DFT results

We ran PBE on ordered HfTa0.5Nb0.5C2 [Imma, orthorhombic] (Imma ordering, 62% unlike pairs) and found that its density of states within about 0.4 eV of the Fermi energy is 0.279 states/eV per atom.

When C16 Zr2Ni [I4/mcm] (+3% biaxial strain in the (100) plane, other dimensions held) is calculated with EAM (force field), the E_strained − E_unstrained is 23.17 meV atom⁻¹ and the average in-plane stress (σxx + σyy)/2 (tensile > 0) is 6.394 GPa.

When Li2PdP2O7 [Imma, orthorhombic] (uniaxial strain ∥ [100]: +1.5%) is calculated with PBE, the computed minimum direct band gap is 0.987 eV.

When Cd2ZnTe3 [I-4m2, tetragonal] is calculated with PBE, the volume per atom is 33.6 Å³ per atom.

When ZnGaAlO4 [Imma, orthorhombic] (biaxially strained by +2.4% in the (001) plane, cell otherwise fixed) is calculated with PBE+D3(BJ), the me* is 0.27 m_e.

We ran r2SCAN on Cr6Cu2CN [Fm-3m] (+3.6% biaxial strain in the (111) plane, other dimensions held) and found that its computed energy gap is 0.00 eV.

When ordered SnSe0.25Te0.75 [R-3m, rhombohedral] is calculated with LDA, the density is 6.668 g cm⁻³, the mean nearest-neighbour (NN) spacing is 3.061 angstrom, the lattice parameter a is 4.358 angstrom, the cell length c is 42.55 angstrom and the average nearest-neighbor distance at the 6-coordinate Sn site is 3.079 angstrom.

When ordered ZnSe0.5Te0.5 [R3m, rhombohedral] is calculated with PBEsol, the lowest zone-center optical phonon frequency (negative if imaginary) is 45.76 1/cm.

When Cu2V4O11 [C2/m, monoclinic] is calculated with PBE+U, the net spin moment is 0.00 Bohr magnetons per atom.

We ran MEAM (force field) on Ni2Cu [I4/mmm, tetragonal] (ε_biax = +2% in the (001) plane) and found that its volume per atom is 11.4 Å³ per atom.

When Nb3ReS4Se4 [P3m1] (+2% biaxial strain in the (0001) plane, other dimensions held) is calculated with PBE+D3(BJ), the computed energy gap is 0.00 eV.

We ran PBE on spinel cadmium indate [Fd-3m, cubic] (biaxially strained by +2.25% in the (110) plane, cell otherwise fixed) and found that its computed minimum direct band gap is 0.770 eV.